Calculated properties

Si(111) whose top-layer Si atoms each carry one H, etch step (*Si)SiCl3 + HF(g) + H2O(g) → *SiH + H2O(g) + SiCl3F(g) (HF breaking the last Si-Si back bond, with H2O as the proton's relay), A = 1.15 nm² per surface cell / ωB97M-V//r2SCAN+rVV10 (remark: not checked against measurements) / E_coads of both molecules before reaction (negative if bound): -0.73 eV / ΔE (separated reactants → separated products): -0.96 eV / E(adsorbed products) − E(separated reactants): -1.40 eV / energy change on desorption of both gaseous products: 0.45 eV
self-trapped-hole peroxide state (q = +2) in a-In-Ga-Zn-O with In:Ga:Zn = 2:1:3, on atoms within a few Å of an O site at the top of the valence band, originally bonded to Ga at 1.98 Å, Zn at 2.02 Å, In at 2.22 Å, In at 2.30 Å, Fermi level at the conduction band minimum, against the perfect film / HISS (remark: a learned potential made the glass; not checked against measurements, and a related check on crystals missed; one site in one model) / energy of formation for charge state +2: 4.40 eV
decomposition of HCHO* to HCO* and H* on the Sc/Si-terminated (010) surface of ScSi indexed with c < a < b / harmonic transition-state theory on r2SCAN+rVV10//rev-vdW-DF2 (remark: the same calculation in rev-vdW-DF2 missed its lab check on barriers) / log10 kf(200 °C) in s⁻¹: 3.9 / log10 kf(300 °C) in s⁻¹: 5.6 / log10 kf(400 °C) in s⁻¹: 6.7 / reactive sticking coefficient at 300 °C (log10): 0.0
α-cristobalite SiO2(101) with 4.9 Si-H per nm², etch step (*O)3SiH + HCl(g) → (*O)2SiHCl + *OH (HCl breaking the Si-O back bond), 1.63 nm² slab model / r2SCAN+rVV10 / calculated electronic gap of the starting thin slab model, counting surface states: 7.39 eV / calculated electronic gap of the thin slab model at the TS geometry, counting surface states: 6.18 eV / calculated E_gap (thin slab, incl. surface states, products adsorbed): 7.02 eV
single gallium atom substituted into the molybdenum lattice 2.1 Å beneath the (110) face / RPBE on rescaled rev-vdW-DF2 geometries (remark: the same calculation in rev-vdW-DF2 missed its lab check on pure metals) / formation energy of substitutional Ga at the Mo site relative to GaH3(g) − 3/2 H2(g) and Mo(s): -1.05 eV / impurity segregation energy, E(this site) − E(same site type 4.4 Å deep): 0.17 eV
isolated system of one neutral chromium atom and one neutral cesium atom, lowest-energy spin-unrestricted solution found / scalar-relativistic LDA (remark: unlike r2SCAN's) / Nα − Nβ at R = 1.8 Å: 3
monoclinic HfO2 in P21/c, Ni on Hf's site, in its lowest form at each charge / DD-r2SCAN (remark: the spin is unsure; the supercell may bias an open shell's anisotropy; not checked against measurements) / linear strain dependence of the formation energy under in-plane biaxial tension on (001), defect charge -1, Fermi level pinned at the valence band edge: 75 meV/% / formation energy change per unit tensile strain under [100] uniaxial stress, q = -1, EF at the valence band maximum: -34 meV/%
CHNH2(a) → NH2(a) + CH(a) at the Al-terminated Al3Ti(110) surface / harmonic transition-state theory on rev-vdW-DF2 (remark: this method missed its lab check on barriers) / log10 kf(200 °C) in s⁻¹: 8.2 / log10 kf(300 °C) in s⁻¹: 9.2 / log10 kf(400 °C) in s⁻¹: 9.9 / log10 kb (s⁻¹ per site, unit coverages) at 300 °C: -2.4
a-InGaZnO4 model prepared by cooling at 270 K/ps, In atom (bonded to 5 O at 2.07 to 2.26 Å), defect-free, melt-quenched sample 2 / r2SCAN (remark: such values missed their lab check, which had only other elements; a learned potential made the glass) / indium-115 quadrupolar coupling C_Q: 131 MHz / EFG asymmetry parameter η: 0.56
unsupported 6-cation-layer ZrO2 (100) slab cleaved from the monoclinic P21/c phase, exchange of one O for 2 F on both faces, 1 per face per 28 Å² cell / r2SCAN+rVV10 (remark: not checked against measurements) / average net cation charge from Bader analysis in cation layer 1 from the surface, mean of both surfaces: 2.67 e / average net cation charge from Bader analysis in cation layer 2 from the surface, mean of both surfaces: 2.67 e / average net cation charge from Bader analysis in cation layer 3 from the surface, mean of both surfaces: 2.67 e
Zr-doped wurtzite Al0.75Sc0.25N with Zr on 12.5% of cation sites and charge-compensating vacancies on 4.17% of cation sites, stress-free, Al28Sc12Zr6N48 SQS supercell, one configuration / HSE06 / open-circuit LA velocity along c, vL^D: 8.24 km s⁻¹
cubic In2O3, Li dopant on an In site, In site with 6 O ligands, mean bond length 2.19 Å, net spin moment 1 μB when the charge is -1 and 0 μB when it is -2 / HISS (remark: one charge is never the lowest (negative U); such values missed their lab check) / vertical luminescence energy for conduction-band electron capture, initial defect charge -1: 0.31 eV / vertical photoionisation energy for electron release from charge state -2: 2.91 eV
Ru(0001) surface covered by a quarter monolayer of oxygen on hcp sites in a (2×2) pattern, RuO4 adsorbed, slab cell with a surface area of 1.01 nm² / r2SCAN+rVV10 (remark: a lower, reacted state exists) / d(O_ads–Ru_surf), shortest: 2.08 Å / maximum relative elongation of the molecule's Ru–O bonds on adsorption: 18 % / net Bader charge of the adsorbed molecule: -1.75 e
amorphous In-Ga-Zn oxide (In:Ga:Zn = 4:2:3), In atom (bonded to 5 O; 3.45 Å from the defect) at an O vacancy (charge +2; the missing O was bonded to 2 In and 1 Ga; nearest metals In at 2.3 Å, In at 2.3 Å, Ga at 2.4 Å, Zn at 2.6 Å and Zn at 3.4 Å) / r2SCAN (remark: not checked against measurements; a learned potential made the glass; without the cell's charged background, about 0.2 eV higher per unit of positive charge; with the core hole its sign may differ) / initial-state In 1s core-level shift (CLS) from the mean In binding energy in the defect-free film: 0.26 eV / initial-state chemical shift of the In 1s XPS binding energy from the same atom's defect-free value: 0.14 eV
P21/c HfO2 with 3.12% of the cations replaced by Sr, charge-balanced by O vacancies at 1.56% site concentration, epitaxially strained to the (111) plane of the polar phase at +2% biaxial strain, in its own lowest-energy orientation, single Hf31SrO63 SQS / PBEsol (remark: not checked against measurements) / pseudocubic short-axis length: 4.941 Å / second-longest pseudocubic lattice parameter: 5.113 Å / longest pseudocubic axis: 5.310 Å
4H-SiC(0001) with single-bilayer steps and hydrogen passivation everywhere but the reaction site, reaction C2H4(g) → C2H4* (addition to dangling bonds; one C atom bonds to each site) at an atom of a step's edge and a top atom bonded to it (bare C and bare Si), lateral cell area of 2.62 nm² / r2SCAN+rVV10 / new C-C bond length in the product: 1.59 Å / C–Si distance for the bond formed in the reaction, in the product: 1.88 Å
C14 HfAl2 in P63/mmc, r2SCAN structure / PBEsol + Boltzmann transport with a constant mean free path (remark: not checked against measurements) / transverse Lorentz-force magnetoresistance Δρ/ρ (mean over three axes, B × MFP = 100 T nm): 7.1 % / transverse Lorentz-force magnetoresistance Δρ/ρ (mean over three axes, B × MFP = 1000 T nm): 160 % / orbital LMR at B × MFP = 100 T nm (mean of three axes): 3.5 % / orbital LMR at B × MFP = 1000 T nm (mean of three axes): 36 %
CH2CH adsorbed on the Co(0001) surface / r2SCAN+rVV10//rev-vdW-DF2 (remark: the same calculation in rev-vdW-DF2 missed its lab check) / reaction energy of formation from gaseous CH4 and gaseous H2: 2.09 eV
the gas-phase oxidative addition Pt(CH3)2(CO)2 + SiH4 → PtH(SiH3)(CH3)2(CO)2 / transition-state theory with Eckart tunneling on CCSD(T)//ωB97X-D3(BJ) (remark: the same calculation in ωB97M-V missed its lab check on rates; may be far slower at low pressure; its basis overbinds saddles with such heavy atoms, so the barrier is probably too low) / log10 of the high-pressure-limit rate constant (cm³ molecule⁻¹ s⁻¹) at 100 °C: -25.7 / log10 of the high-pressure-limit rate constant (cm³ molecule⁻¹ s⁻¹) at 200 °C: -23.1 / log10 of the high-pressure-limit rate constant (cm³ molecule⁻¹ s⁻¹) at 300 °C: -21.4 / log10 of the high-pressure-limit rate constant (cm³ molecule⁻¹ s⁻¹) at 400 °C: -20.2
wurtzite AlN with Be on 6.25% of the cation sites and compensating vacancies on 2.08% of the N sites, single-domain, fully relaxed Al45Be3N47 supercell, one special quasi-random structure / r2SCAN+rVV10 (remark: not checked against measurements) / piezoelectric modulus e33: 1.53 C m⁻² / piezoelectric modulus e31: -0.54 C m⁻² / piezoelectric modulus e15: -0.28 C m⁻² / e31,f piezoelectric coefficient of a substrate-clamped film: -0.99 C m⁻²
amorphous 10:1:1 indium-gallium-zinc oxide, In atom (bonded to 6 O at 2.12 to 2.44 Å), defect-free, melt-quenched sample 2 / HSE06 on r2SCAN geometries (remark: such values missed their lab check, which had only other elements; a learned potential made the glass) / indium-115 quadrupolar coupling C_Q: 178 MHz
H⁺ fragment ion production via e⁻ + ScH2(OH) → ScH(OH) + H⁺ + 2e⁻ in the gas phase / r2SCAN-D4//ωB97X-D3(BJ) (remark: not checked against measurements) / thermochemical onset at 0 K: 16.56 eV
gas-phase reaction InH2(SH) → InH + H2S / PBE0-D3(BJ) / magnitude of the imaginary vibrational frequency at the first-order saddle point: 1003 cm^-1 / transition-state In-H bond length (bond being broken): 1.766 Å / transition-state In-S bond length (bond being broken): 2.734 Å / transition-state S-H bond length (bond being formed): 1.912 Å
polar orthorhombic (Pca21) Hf0.5Zr0.5O2 with Tb on 12.5% of the cation sites and compensating vacancies on 3.12% of the O sites, stress-free, one quasi-random Hf14Zr14Tb4O62 cell / r2SCAN (remark: not checked against measurements) / orientationally averaged ε∞: 4.73